Relaxed structures from a DFT study of Ti substituting for Ni at the (111) twin boundary in MnP-type NiSi

They can include metastable forms and reference structures, such as a clean host or a free molecule. Learned potentials proposed many of the starting structures, and made any amorphous part.

A slab (119 Ni, 120 Si and 1 Ti atoms), relaxed in r2SCAN with the first 42 atoms held:
240
Lattice="10.3848 6.2326 0 -7.9396 6.2326 0 0 0 37.08" pbc="T T F"
Si -6.46 6.604 17.323
Si -0.352 6.603 17.323
Si 5.756 6.603 17.323
Ni -4.723 5.061 17.432
Ni 1.385 5.062 17.432
Ni 7.494 5.061 17.432
Si -2.501 4.282 17.643
Si 3.607 4.282 17.643
Si 1.776 10.515 17.643
Ni 2.162 2.571 17.686
Si -0.055 3.265 17.675
Ni 0.33 8.804 17.686
Ni 6.438 8.804 17.686
Si -1.886 9.498 17.675
Si 4.222 9.498 17.675
Si -4.05 7.264 17.844
Si 2.059 7.263 17.844
Si 8.167 7.263 17.844
Ni 0.085 1.333 18.978
Ni -0.811 5.036 18.977
Ni 5.298 5.035 18.977
Ni -1.746 7.565 18.978
Ni 4.362 7.565 18.978
Ni 3.466 11.268 18.977
Si -4.04 7.27 20.108
Si 2.068 7.269 20.108
Si 8.176 7.269 20.108
Ni 2.168 2.575 20.275
Si -0.048 3.268 20.272
Si -2.494 4.283 20.309
Si 3.614 4.283 20.309
Ni 0.337 8.808 20.275
Ni 6.445 8.808 20.275
Si -1.879 9.5 20.272
Si 4.229 9.5 20.272
Si 1.783 10.516 20.309
Ni -4.713 5.064 20.511
Ni 1.395 5.064 20.511
Ni 7.504 5.064 20.511
Si -6.449 6.605 20.629
Si -0.341 6.605 20.629
Si 5.767 6.605 20.629
Ni -0.961 1 6.497
Ni -2.792 7.232 6.497
Ni 3.316 7.232 6.498
Ni -1.702 4.899 6.86
Ni 4.406 4.899 6.86
Ni 2.574 11.132 6.86
Si -5.632 5.254 7.184
Si 0.477 5.254 7.184
Si 6.585 5.254 7.185
Si 0.716 1.933 7.529
Si -1.793 2.802 7.473
Si 4.315 2.802 7.473
Si -1.116 8.166 7.528
Si 4.992 8.165 7.529
Si 2.484 9.035 7.473
Ni -3.953 3.649 7.609
Ni 2.155 3.649 7.609
Ni 0.324 9.882 7.609
Ni -5.075 7.37 7.868
Ni 1.033 7.37 7.868
Ni 7.141 7.37 7.868
Si -3.357 5.817 8.052
Si 2.751 5.817 8.052
Si 8.859 5.817 8.052
Ni -7.154 6.217 8.806
Ni -1.045 6.217 8.805
Ni 5.063 6.217 8.806
Ni -0.141 3.712 8.914
Ni 5.967 3.712 8.914
Ni 4.136 9.945 8.914
Si -4.02 4.027 9.793
Si 2.089 4.027 9.793
Si 0.257 10.26 9.793
Ni -2.258 2.536 9.916
Ni 3.85 2.536 9.916
Ni 2.019 8.769 9.916
Si 0.001 1.758 10.108
Si -5.479 6.989 10.109
Si 0.629 6.989 10.109
Si 6.737 6.989 10.109
Si -1.83 7.99 10.108
Si 4.278 7.99 10.109
Ni -3.239 6.22 10.314
Ni 2.869 6.22 10.315
Ni 8.977 6.22 10.314
Si -1.516 4.673 10.48
Si 4.592 4.673 10.481
Si 2.761 10.905 10.481
Ni -5.393 4.995 11.281
Ni 0.716 4.995 11.281
Ni 6.823 4.995 11.281
Ni 1.69 2.501 11.529
Ni -0.141 8.733 11.529
Ni 5.967 8.733 11.529
Si -2.16 2.814 12.206
Si 3.948 2.815 12.206
Si 2.117 9.047 12.207
Ni -0.445 1.292 12.438
Ni -2.277 7.525 12.438
Ni 3.832 7.525 12.439
Si -3.676 5.759 12.603
Si 2.432 5.759 12.604
Si 8.541 5.759 12.603
Si -6.137 6.748 12.669
Si -0.029 6.748 12.669
Si 6.079 6.748 12.669
Ni -1.428 4.984 12.79
Ni 4.68 4.983 12.791
Ni 2.848 11.216 12.791
Si 0.28 3.453 13.023
Si -1.551 9.685 13.023
Si 4.557 9.685 13.023
Ni -3.561 3.759 13.736
Ni 2.547 3.759 13.736
Ni 0.716 9.991 13.736
Ni -4.41 7.507 13.989
Ni 1.698 7.507 13.99
Ni 7.806 7.507 13.989
Si -0.323 1.557 14.729
Si -2.154 7.79 14.729
Si 3.954 7.79 14.73
Ni -6.544 6.264 14.98
Ni -0.436 6.264 14.981
Ni 5.672 6.264 14.98
Si -1.845 4.518 15.084
Si 4.263 4.518 15.085
Si 2.432 10.751 15.085
Si -4.31 5.504 15.17
Si 1.798 5.504 15.171
Si 7.906 5.504 15.171
Ni 0.404 3.721 15.307
Ni -1.428 9.954 15.306
Ni 4.68 9.954 15.307
Si 2.116 2.201 15.479
Si 0.284 8.434 15.48
Si 6.393 8.434 15.48
Ni -1.717 2.547 16.219
Ni -3.549 8.78 16.219
Ni 2.559 8.78 16.219
Ni -2.574 6.267 16.494
Ni 3.534 6.267 16.494
Ni 9.643 6.267 16.494
Ni 3.548 6.274 21.444
Ni -2.569 6.269 21.464
Ni 9.657 6.269 21.455
Ni -1.706 2.549 21.734
Ni -3.538 8.78 21.732
Ni 2.57 8.785 21.739
Si 2.13 2.188 22.477
Si 0.296 8.43 22.476
Si 6.404 8.444 22.48
Ni 0.42 3.718 22.629
Ni -1.411 9.952 22.627
Ni 4.688 9.956 22.652
Si 4.275 4.527 22.846
Si -4.299 5.499 22.785
Si 1.803 5.513 22.763
Si 7.917 5.506 22.773
Si -1.839 4.519 22.874
Si 2.442 10.758 22.88
Ni -6.53 6.264 22.994
Ni -0.428 6.264 22.975
Ni 5.684 6.267 22.962
Si -0.31 1.559 23.223
Si -2.143 7.793 23.224
Si 3.965 7.789 23.22
Ni -4.396 7.487 23.969
Ni 1.705 7.507 23.964
Ni 7.822 7.512 23.957
Ni -3.566 3.772 24.234
Ni 2.549 3.766 24.182
Ni 0.722 9.994 24.218
Si 0.295 3.458 24.916
Si -1.54 9.688 24.915
Si 4.565 9.687 24.942
Ni 4.686 5.004 25.117
Ni -1.415 4.984 25.16
Ni 2.862 11.221 25.191
Si 2.427 5.754 25.328
Si 8.556 5.764 25.337
Si -6.103 6.738 25.32
Si 6.103 6.734 25.267
Si -0.024 6.754 25.294
Ni -0.428 1.297 25.522
Si -3.634 5.757 25.452
Ni -2.259 7.528 25.514
Ni 3.839 7.522 25.507
Si -2.146 2.822 25.715
Si 3.968 2.829 25.668
Si 2.108 9.042 25.736
Ni 1.698 2.517 26.417
Ni 5.979 8.699 26.424
Ni -0.168 8.726 26.471
Ni 6.852 4.977 26.648
Ni -5.371 4.976 26.701
Ni 0.721 4.989 26.675
Si 4.601 4.687 27.398
Si -1.552 4.703 27.474
Si 2.768 10.906 27.503
Ni 2.877 6.204 27.592
Ni 8.995 6.205 27.617
Si 4.294 7.954 27.826
Si 0.042 1.738 27.856
Ni 3.861 2.544 27.908
Ni -3.34 6.162 27.895
Si 6.733 6.918 27.873
Si -5.497 7.044 27.895
Si 0.616 6.969 27.859
Si -1.859 7.929 27.887
Ni -2.233 2.457 27.972
Ni 2.037 8.736 28
Si -3.955 3.942 28.16
Si 2.128 4.032 28.185
Si 0.327 10.296 28.173
Ni -0.126 3.738 28.941
Ni 6.015 3.741 28.868
Ni 4.199 9.951 29.001
Ni 5.007 6.138 29.222
Ni -1.05 6.182 29.248
Ni -7.188 6.25 29.241
Si 2.836 5.969 29.928
Si -5.132 5.549 30
Si 8.979 5.839 29.994
Ni 7.12 7.239 30.117
Ni 1.03 7.396 30.087
Ti -3.565 7.748 30.119
Si -1.765 2.652 30.346
Ni -3.906 3.452 30.323
Ni 0.406 9.868 30.34
Si 0.67 2.021 30.431
Ni 2.187 3.714 30.378
Si -2.78 5.341 30.376
Si 4.873 8.125 30.373
Si 2.527 9.037 30.357
Si -1.154 8.277 30.471
Si 4.473 4.131 30.631
Si 0.56 5.253 30.637
Si 6.636 5.111 30.799

A slab (120 Ni and 120 Si atoms), relaxed in r2SCAN with the first 42 atoms held:
240
Lattice="10.3848 6.2326 0 -7.9396 6.2326 0 0 0 37.08" pbc="T T F"
Si -6.46 6.604 17.323
Si -0.352 6.603 17.323
Si 5.756 6.603 17.323
Ni -4.723 5.061 17.432
Ni 1.385 5.062 17.432
Ni 7.494 5.061 17.432
Si -2.501 4.282 17.643
Si 3.607 4.282 17.643
Si 1.776 10.515 17.643
Ni 2.162 2.571 17.686
Si -0.055 3.265 17.675
Ni 0.33 8.804 17.686
Ni 6.438 8.804 17.686
Si -1.886 9.498 17.675
Si 4.222 9.498 17.675
Si -4.05 7.264 17.844
Si 2.059 7.263 17.844
Si 8.167 7.263 17.844
Ni 0.085 1.333 18.978
Ni -0.811 5.036 18.977
Ni 5.298 5.035 18.977
Ni -1.746 7.565 18.978
Ni 4.362 7.565 18.978
Ni 3.466 11.268 18.977
Si -4.04 7.27 20.108
Si 2.068 7.269 20.108
Si 8.176 7.269 20.108
Ni 2.168 2.575 20.275
Si -0.048 3.268 20.272
Si -2.494 4.283 20.309
Si 3.614 4.283 20.309
Ni 0.337 8.808 20.275
Ni 6.445 8.808 20.275
Si -1.879 9.5 20.272
Si 4.229 9.5 20.272
Si 1.783 10.516 20.309
Ni -4.713 5.064 20.511
Ni 1.395 5.064 20.511
Ni 7.504 5.064 20.511
Si -6.449 6.605 20.629
Si -0.341 6.605 20.629
Si 5.767 6.605 20.629
Ni -0.961 1 6.497
Ni -2.792 7.232 6.498
Ni 3.316 7.232 6.498
Ni -1.703 4.899 6.86
Ni 4.405 4.899 6.86
Ni 2.574 11.132 6.86
Si -5.632 5.254 7.184
Si 0.476 5.254 7.184
Si 6.584 5.254 7.185
Si 0.715 1.933 7.528
Si -1.793 2.802 7.473
Si 4.315 2.803 7.472
Si -1.116 8.166 7.529
Si 4.992 8.166 7.529
Si 2.484 9.035 7.473
Ni -3.953 3.649 7.609
Ni 2.155 3.65 7.609
Ni 0.324 9.882 7.609
Ni -5.075 7.37 7.868
Ni 1.033 7.37 7.868
Ni 7.141 7.37 7.868
Si -3.357 5.817 8.052
Si 2.751 5.817 8.052
Si 8.859 5.817 8.052
Ni -7.154 6.217 8.805
Ni -1.046 6.217 8.805
Ni 5.062 6.217 8.806
Ni -0.141 3.712 8.914
Ni 5.967 3.713 8.914
Ni 4.136 9.945 8.914
Si -4.02 4.027 9.793
Si 2.088 4.027 9.793
Si 0.257 10.26 9.793
Ni -2.258 2.536 9.916
Ni 3.85 2.537 9.916
Ni 2.019 8.769 9.916
Si 0.001 1.758 10.108
Si -5.479 6.99 10.109
Si 0.629 6.989 10.109
Si 6.737 6.99 10.11
Si -1.83 7.991 10.109
Si 4.278 7.99 10.109
Ni -3.239 6.22 10.315
Ni 2.868 6.22 10.315
Ni 8.977 6.22 10.314
Si -1.516 4.673 10.48
Si 4.592 4.673 10.481
Si 2.761 10.906 10.481
Ni -5.393 4.996 11.281
Ni 0.715 4.996 11.281
Ni 6.823 4.996 11.281
Ni 1.69 2.501 11.529
Ni -0.141 8.733 11.529
Ni 5.967 8.734 11.529
Si -2.16 2.815 12.206
Si 3.948 2.815 12.206
Si 2.116 9.047 12.207
Ni -0.445 1.293 12.438
Ni -2.276 7.525 12.439
Ni 3.832 7.525 12.439
Si -3.676 5.759 12.604
Si 2.432 5.759 12.604
Si 8.541 5.759 12.603
Si -6.138 6.748 12.669
Si -0.029 6.748 12.669
Si 6.079 6.748 12.669
Ni -1.429 4.984 12.79
Ni 4.68 4.984 12.791
Ni 2.848 11.216 12.791
Si 0.28 3.453 13.023
Si -1.551 9.685 13.023
Si 4.557 9.685 13.023
Ni -3.561 3.759 13.736
Ni 2.547 3.759 13.736
Ni 0.716 9.991 13.736
Ni -4.411 7.508 13.989
Ni 1.698 7.507 13.99
Ni 7.806 7.507 13.989
Si -0.323 1.557 14.729
Si -2.155 7.79 14.73
Si 3.954 7.79 14.73
Ni -6.544 6.264 14.98
Ni -0.437 6.264 14.98
Ni 5.672 6.264 14.98
Si -1.845 4.518 15.084
Si 4.263 4.518 15.085
Si 2.432 10.751 15.085
Si -4.31 5.504 15.171
Si 1.798 5.504 15.171
Si 7.906 5.504 15.171
Ni 0.403 3.721 15.306
Ni -1.428 9.954 15.306
Ni 4.681 9.954 15.307
Si 2.115 2.201 15.48
Si 0.284 8.434 15.48
Si 6.393 8.434 15.479
Ni -1.717 2.547 16.219
Ni -3.548 8.78 16.219
Ni 2.56 8.78 16.219
Ni -2.574 6.267 16.494
Ni 3.534 6.267 16.494
Ni 9.643 6.267 16.494
Ni 3.548 6.273 21.447
Ni -2.567 6.269 21.462
Ni 9.656 6.27 21.457
Ni -1.706 2.55 21.733
Ni -3.539 8.781 21.733
Ni 2.57 8.785 21.739
Si 2.131 2.194 22.478
Si 0.297 8.431 22.477
Si 6.402 8.439 22.477
Ni 0.421 3.72 22.631
Ni -1.413 9.95 22.628
Ni 4.69 9.956 22.648
Si -4.3 5.501 22.781
Si 1.805 5.514 22.768
Si 7.915 5.505 22.773
Si -1.836 4.519 22.869
Si 4.274 4.526 22.851
Si 2.442 10.758 22.878
Ni -6.532 6.266 22.99
Ni -0.426 6.264 22.973
Ni 5.682 6.268 22.968
Si -0.31 1.561 23.224
Si -2.144 7.79 23.218
Si 3.962 7.79 23.223
Ni -4.396 7.491 23.967
Ni 1.703 7.51 23.97
Ni 7.822 7.512 23.951
Ni -3.562 3.767 24.224
Ni 2.552 3.767 24.195
Ni 0.72 9.997 24.217
Si 0.296 3.459 24.917
Si -1.546 9.687 24.91
Si 4.57 9.686 24.939
Ni 4.685 5.004 25.125
Ni -1.42 4.981 25.157
Ni 2.865 11.223 25.187
Si 2.429 5.758 25.339
Si 8.562 5.769 25.334
Si -6.108 6.744 25.308
Si 6.108 6.737 25.274
Si -0.029 6.753 25.29
Si -3.647 5.75 25.428
Ni -0.425 1.3 25.527
Ni -2.272 7.518 25.51
Ni 3.843 7.526 25.513
Si -2.148 2.821 25.714
Si 3.964 2.829 25.69
Si 2.112 9.049 25.736
Ni 1.692 2.519 26.433
Ni 5.981 8.703 26.433
Ni -0.165 8.736 26.456
Ni 6.86 4.975 26.636
Ni -5.376 4.979 26.691
Ni 0.715 4.992 26.673
Si 4.603 4.691 27.409
Si -1.56 4.703 27.473
Si 2.78 10.906 27.504
Ni 2.878 6.214 27.608
Ni 9.009 6.209 27.624
Si 0.627 6.982 27.838
Si -1.865 7.907 27.819
Si 4.307 7.949 27.835
Si 0.027 1.748 27.864
Ni 3.845 2.563 27.921
Ni -3.358 6.183 27.852
Si 6.742 6.908 27.883
Si -5.512 7.045 27.869
Ni -2.247 2.461 27.972
Ni 2.05 8.739 28.002
Si -3.957 3.968 28.167
Si 2.122 4.047 28.184
Si 0.348 10.302 28.164
Ni 6.058 3.701 28.829
Ni -0.133 3.732 28.931
Ni 4.208 9.946 28.995
Ni 5.012 6.124 29.215
Ni -1.005 6.171 29.226
Ni -7.2 6.269 29.255
Ni -3.072 7.754 29.9
Si -5.17 5.593 29.977
Si 2.875 5.909 29.957
Si 8.947 5.858 30.004
Ni 1.086 7.375 30.067
Ni 7.08 7.219 30.155
Si -1.791 2.62 30.343
Ni -3.888 3.507 30.338
Si -2.845 5.49 30.317
Ni 0.433 9.872 30.337
Ni 2.162 3.694 30.368
Si 4.889 8.136 30.385
Si -1.023 8.226 30.418
Si 2.556 9.03 30.363
Si 0.596 2.031 30.476
Si 4.451 3.816 30.545
Si 0.572 5.235 30.616
Si 6.564 5.041 30.775

A slab (119 Ni, 120 Si and 1 Ti atoms), relaxed in r2SCAN with the first 42 atoms held:
240
Lattice="10.3848 6.2326 0 -7.9396 6.2326 0 0 0 37.08" pbc="T T F"
Si -6.46 6.604 17.323
Si -0.352 6.603 17.323
Si 5.756 6.603 17.323
Ni -4.723 5.061 17.432
Ni 1.385 5.062 17.432
Ni 7.494 5.061 17.432
Si -2.501 4.282 17.643
Si 3.607 4.282 17.643
Si 1.776 10.515 17.643
Ni 2.162 2.571 17.686
Si -0.055 3.265 17.675
Ni 0.33 8.804 17.686
Ni 6.438 8.804 17.686
Si -1.886 9.498 17.675
Si 4.222 9.498 17.675
Si -4.05 7.264 17.844
Si 2.059 7.263 17.844
Si 8.167 7.263 17.844
Ni 0.085 1.333 18.978
Ni -0.811 5.036 18.977
Ni 5.298 5.035 18.977
Ni -1.746 7.565 18.978
Ni 4.362 7.565 18.978
Ni 3.466 11.268 18.977
Si -4.04 7.27 20.108
Si 2.068 7.269 20.108
Si 8.176 7.269 20.108
Ni 2.168 2.575 20.275
Si -0.048 3.268 20.272
Si -2.494 4.283 20.309
Si 3.614 4.283 20.309
Ni 0.337 8.808 20.275
Ni 6.445 8.808 20.275
Si -1.879 9.5 20.272
Si 4.229 9.5 20.272
Si 1.783 10.516 20.309
Ni -4.713 5.064 20.511
Ni 1.395 5.064 20.511
Ni 7.504 5.064 20.511
Si -6.449 6.605 20.629
Si -0.341 6.605 20.629
Si 5.767 6.605 20.629
Ti 4.383 5.119 6.345
Ni 3.18 7.283 6.437
Ni -0.956 1.02 6.502
Ni -2.8 7.254 6.518
Ni 2.573 11.158 6.842
Ni -1.695 4.901 6.86
Si -5.63 5.24 7.183
Si 6.664 5.233 7.205
Si 0.492 5.261 7.177
Si 4.966 8.115 7.409
Si 0.723 1.952 7.527
Si -1.804 2.81 7.481
Si 4.305 2.841 7.485
Si -1.116 8.176 7.532
Si 2.48 9.092 7.533
Ni -3.976 3.629 7.6
Ni 2.17 3.67 7.612
Ni 0.338 9.877 7.64
Ni 7.123 7.377 7.849
Ni -5.072 7.371 7.861
Ni 1.036 7.386 7.878
Si -3.358 5.805 8.046
Si 8.874 5.835 8.059
Si 2.763 5.861 8.079
Ni -7.148 6.219 8.8
Ni -1.045 6.226 8.796
Ni 5.055 6.176 8.761
Ni -0.137 3.715 8.917
Ni 5.963 3.721 8.908
Ni 4.15 9.923 8.927
Si -4.01 4.029 9.784
Si 2.088 4.04 9.8
Si 0.271 10.257 9.816
Ni -2.258 2.527 9.913
Ni 3.847 2.543 9.909
Ni 2.026 8.762 9.933
Si 0.005 1.758 10.111
Si -5.472 6.988 10.104
Si 0.624 6.985 10.119
Si 6.73 6.983 10.092
Si -1.829 7.998 10.107
Si 4.3 7.962 10.088
Ni -3.233 6.219 10.312
Ni 2.864 6.226 10.339
Ni 8.983 6.215 10.318
Si -1.512 4.673 10.476
Si 4.593 4.679 10.474
Si 2.777 10.904 10.483
Ni -5.384 4.991 11.279
Ni 0.711 4.99 11.294
Ni 6.821 4.997 11.275
Ni 1.695 2.497 11.531
Ni -0.139 8.731 11.541
Ni 5.969 8.734 11.52
Si -2.162 2.807 12.205
Si 3.951 2.818 12.202
Si 2.118 9.048 12.216
Ni -0.445 1.286 12.437
Ni -2.275 7.527 12.439
Ni 3.832 7.525 12.436
Si -3.671 5.759 12.6
Si 2.432 5.76 12.612
Si 8.539 5.754 12.605
Si -6.135 6.744 12.666
Si -0.031 6.744 12.675
Si 6.079 6.751 12.666
Ni -1.43 4.979 12.788
Ni 4.68 4.986 12.787
Ni 2.852 11.215 12.796
Si 0.278 3.445 13.024
Si -1.552 9.689 13.024
Si 4.56 9.682 13.018
Ni -3.559 3.759 13.733
Ni 2.548 3.757 13.736
Ni 0.717 9.99 13.743
Ni -4.41 7.508 13.984
Ni 1.697 7.507 13.994
Ni 7.805 7.505 13.99
Si -0.324 1.555 14.729
Si -2.155 7.789 14.731
Si 3.954 7.79 14.728
Ni -6.542 6.264 14.98
Ni -0.437 6.262 14.983
Ni 5.672 6.265 14.979
Si -1.845 4.517 15.084
Si 4.264 4.52 15.083
Si 2.432 10.753 15.088
Si -4.309 5.504 15.17
Si 1.798 5.502 15.173
Si 7.906 5.504 15.172
Ni 0.403 3.72 15.307
Ni -1.428 9.954 15.308
Ni 4.679 9.955 15.302
Si 2.116 2.199 15.479
Si 0.282 8.431 15.483
Si 6.392 8.435 15.479
Ni -1.718 2.546 16.219
Ni -3.55 8.781 16.217
Ni 2.56 8.78 16.219
Ni -2.575 6.266 16.496
Ni 3.535 6.267 16.494
Ni 9.643 6.267 16.495
Ni -2.56 6.27 21.451
Ni 3.548 6.27 21.451
Ni 9.656 6.27 21.451
Ni -1.707 2.551 21.734
Ni -3.539 8.784 21.734
Ni 2.569 8.784 21.734
Si 2.127 2.2 22.477
Si 0.296 8.433 22.477
Si 6.404 8.433 22.477
Ni 0.418 3.722 22.634
Ni -1.414 9.954 22.634
Ni 4.695 9.954 22.634
Si -4.3 5.507 22.773
Si 1.808 5.507 22.773
Si 7.916 5.507 22.773
Si -1.832 4.523 22.87
Si 4.276 4.524 22.87
Si 2.445 10.756 22.87
Ni -6.535 6.267 22.979
Ni -0.427 6.267 22.979
Ni 5.681 6.267 22.979
Si -0.311 1.561 23.217
Si -2.143 7.793 23.217
Si 3.965 7.793 23.217
Ni -4.397 7.506 23.961
Ni 1.711 7.506 23.961
Ni 7.819 7.506 23.961
Ni -3.551 3.762 24.211
Ni 2.557 3.762 24.211
Ni 0.726 9.995 24.211
Si 0.296 3.452 24.923
Si -1.535 9.685 24.923
Si 4.573 9.685 24.923
Ni -1.417 4.99 25.171
Ni 4.691 4.99 25.171
Ni 2.859 11.223 25.172
Si -3.661 5.76 25.341
Si 2.447 5.76 25.341
Si 8.555 5.76 25.341
Si -6.113 6.744 25.293
Si -0.005 6.744 25.293
Si 6.103 6.744 25.293
Ni -0.423 1.292 25.507
Ni -2.254 7.524 25.507
Ni 3.854 7.524 25.507
Si -2.146 2.817 25.723
Si 3.963 2.817 25.723
Si 2.131 9.05 25.723
Ni 1.707 2.499 26.434
Ni -0.124 8.732 26.434
Ni 5.984 8.732 26.434
Ni -5.368 4.979 26.662
Ni 0.74 4.979 26.662
Ni 6.848 4.979 26.662
Si -1.505 4.683 27.48
Si 4.603 4.683 27.48
Si 2.772 10.915 27.48
Ni -3.215 6.215 27.619
Ni 2.893 6.215 27.619
Ni 9.001 6.215 27.619
Si 0.031 1.731 27.831
Si -1.8 7.964 27.831
Si 4.308 7.964 27.831
Si -5.476 6.954 27.867
Si 0.632 6.954 27.867
Si 6.74 6.954 27.867
Ni -2.244 2.501 27.986
Ni 3.864 2.501 27.985
Ni 2.033 8.734 27.985
Si -3.956 4.056 28.172
Si 2.152 4.056 28.172
Si 0.32 10.289 28.172
Ni -0.109 3.718 28.952
Ni 5.999 3.718 28.952
Ni 4.168 9.95 28.952
Ni -7.188 6.205 29.25
Ni -1.08 6.205 29.25
Ni 5.028 6.205 29.25
Si -3.225 5.889 30.006
Si 2.883 5.889 30.006
Si 8.991 5.889 30.006
Ni -5.086 7.36 30.094
Ni 1.022 7.36 30.094
Ni 7.13 7.36 30.094
Si -1.767 2.762 30.347
Si 4.341 2.762 30.346
Ni -3.909 3.618 30.337
Ni 2.199 3.618 30.337
Si 2.51 8.994 30.346
Ni 0.368 9.851 30.337
Si 0.616 1.976 30.392
Si -1.215 8.209 30.392
Si 4.893 8.209 30.392
Si -5.509 5.213 30.598
Si 0.599 5.212 30.597
Si 6.707 5.213 30.598
